crystal	space group	case	theory	remark	result
tetragonal TaSi$_5$Ge$_6$	P-4m2, #115	neutral native Ta interstitial, 24 atoms/cell	DFT (LDA)	-	mean density of states in a window of roughly ±0.4 eV centred on E$_F$ 0.376 states/eV per atom
trigonal Ti$_3$NbAl$_2$C$_2$	P3m1, #156	-	DFT-PBE	-	mean density of states in a window of roughly ±0.4 eV centred on E$_F$ 0.383 states/eV per atom
monoclinic NiAg$_3$In$_2$	Pm, #6	-	DFT-PBEsol	-	mean density of states in a window of roughly ±0.4 eV centred on E$_F$ 0.396 states/eV per atom
orthorhombic RuTaO$_4$	Cmmm, #65	-	DFT-PBE	-	mean density of states in a window of roughly ±0.4 eV centred on E$_F$ 0.623 states/eV per atom
W3MoTe4Se4	Pm	-	optB86b-vdW	-	mean density of states in a window of roughly ±0.4 eV centred on E$_F$ 0.283 states/eV per atom
tetragonal Ba$_2$LaCu$_2$TaO$_8$	P4/mmm, #123	neutral Ta-on-Cu antisite, 28 atoms/cell	DFT-PBEsol	-	mean density of states in a window of roughly ±0.4 eV centred on E$_F$ 0.117 states/eV per atom
trigonal Sn$_2$SiGe$_3$	P3m1, #156	-	DFT-r2SCAN	-	mean density of states in a window of roughly ±0.4 eV centred on E$_F$ 0.054 states/eV per atom
TaSnS4	-	sheet	DFT-PBE	doubtful	mean density of states in a window of roughly ±0.4 eV centred on E$_F$ 0.309 states/eV per atom
Ti$_2$AlN MAX phase	-	Zn dopant on an Al site, 1 in every 8 substituted	DFT-r2SCAN	-	mean density of states in a window of roughly ±0.4 eV centred on E$_F$ 0.433 states/eV per atom
C15 TaV$_2$	-	-	DFT-PBEsol	-	mean density of states in a window of roughly ±0.4 eV centred on E$_F$ 1.321 states/eV per atom
HfMoN2	P-6m2	-	SCAN	-	mean density of states in a window of roughly ±0.4 eV centred on E$_F$ 0.258 states/eV per atom
A15 Mo$_3$Ga	-	Pb dopant on a Ga site, 1 in every 8 substituted	DFT-PBE	-	mean density of states in a window of roughly ±0.4 eV centred on E$_F$ 0.489 states/eV per atom
tetragonal Li$_3$Ti$_8$O$_{16}$	P-4m2, #115	-	DFT-PBEsol	-	mean density of states in a window of roughly ±0.4 eV centred on E$_F$ 0.287 states/eV per atom
trigonal Au$_2$CuSn$_3$	P-3m1, #164	Sb dopant on a Sn site (site 1 of 3), doped with 5.56% antimony	DFT-PBE	-	mean density of states in a window of roughly ±0.4 eV centred on E$_F$ 0.366 states/eV per atom
trigonal NbMoS$_2$Se$_2$	P3m1, #156	-	DFT-PBE	doubtful	mean density of states in a window of roughly ±0.4 eV centred on E$_F$ 0.378 states/eV per atom
trigonal HfZrN$_2$	P-3m1, #164	-	DFT-PBEsol	-	mean density of states in a window of roughly ±0.4 eV centred on E$_F$ 0.308 states/eV per atom
rhombohedral Ru$_2$Pt	R32, #155	neutral Ru-on-Pt antisite, 24 atoms/cell	MS2	-	mean density of states in a window of roughly ±0.4 eV centred on E$_F$ 1.069 states/eV per atom
trigonal TiSn$_2$NbS$_8$	P3m1, #156	As dopant on a S site (site 2 of 8), doped with 4.17% arsenic	PBE+D3(BJ)	-	mean density of states in a window of roughly ±0.4 eV centred on E$_F$ 0.279 states/eV per atom
trigonal PtPd$_2$	P-3m1, #164	-	DFT-PBE	doubtful	mean density of states in a window of roughly ±0.4 eV centred on E$_F$ 1.594 states/eV per atom
cubic Zr$_3$Tl	Pm-3n, #223	-	DFT-PBE	-	mean density of states in a window of roughly ±0.4 eV centred on E$_F$ 0.955 states/eV per atom
trigonal PtNiSi	P3m1, #156	neutral Si vacancy (next to 3 Ni and 4 Pt), 24 atoms/cell	r²SCAN+rVV10	-	mean density of states in a window of roughly ±0.4 eV centred on E$_F$ 0.418 states/eV per atom
orthorhombic Nb$_2$AsP	Imm2, #44	Si dopant on a P site, doped with 20% silicon	rev-vdW-DF2	doubtful	mean density of states in a window of roughly ±0.4 eV centred on E$_F$ 0.379 states/eV per atom
tetragonal Mo$_5$As$_4$	I4/m, #87	-	DFT-r2SCAN	-	mean density of states in a window of roughly ±0.4 eV centred on E$_F$ 0.444 states/eV per atom
orthorhombic HfWO$_4$	Cmmm, #65	Sn dopant on a W site, 1 in every 4 substituted	DFT-r2SCAN	doubtful	mean density of states in a window of roughly ±0.4 eV centred on E$_F$ 0.412 states/eV per atom
tetragonal Cu	I4/mmm, #139	neutral lattice vacancy, biaxial ε$_∥$ = -0.8% on (001), 27 atoms/cell	DFT (LDA)	doubtful	mean density of states in a window of roughly ±0.4 eV centred on E$_F$ 0.310 states/eV per atom
Nb3Te4	P63/m	-	PW91	-	mean density of states in a window of roughly ±0.4 eV centred on E$_F$ 0.458 states/eV per atom
trigonal In$_2$PSb	P3m1, #156	S dopant on a Sb site, doped with 25% sulfur	DFT-PBEsol	doubtful	mean density of states in a window of roughly ±0.4 eV centred on E$_F$ 0.204 states/eV per atom
orthorhombic Co$_3$Pt$_2$Cu$_3$Al$_8$	Pmm2, #25	-	SCAN	-	mean density of states in a window of roughly ±0.4 eV centred on E$_F$ 0.295 states/eV per atom; spin polarization around the Fermi energy -1.43 %; maximum atom-resolved spin moment 0.951 μB
cubic Sc$_2$CuAg	Fm-3m, #225	-	DFT (LDA)	-	mean density of states in a window of roughly ±0.4 eV centred on E$_F$ 0.877 states/eV per atom; enthalpy of mixing ΔH$_{mix}$ from the Pm-3m end members ScAg and ScCu 23.00 meV per atom
trigonal NbMoN$_2$	P3m1, #156	neutral Mo-on-Nb antisite (site 2 of 2), 32 atoms/cell	optB88-vdW	-	mean density of states in a window of roughly ±0.4 eV centred on E$_F$ 0.335 states/eV per atom
trigonal Si$_3$CSn$_2$	P3m1, #156	Co dopant on a Si site (next to 1 Si and 3 Sn), 1 in every 12 substituted	DFT-PBEsol	-	mean density of states in a window of roughly ±0.4 eV centred on E$_F$ 0.285 states/eV per atom
cubic Fe$_6$PtNi	Fm-3m, #225	neutral Fe-on-Pt antisite, 32 atoms/cell	DFT-PBE	-	mean density of states in a window of roughly ±0.4 eV centred on E$_F$ 1.152 states/eV per atom; spin polarization around the Fermi energy -54.84 %; net spin magnetisation per cell 69.51 μB; maximum atom-resolved spin moment 2.649 μB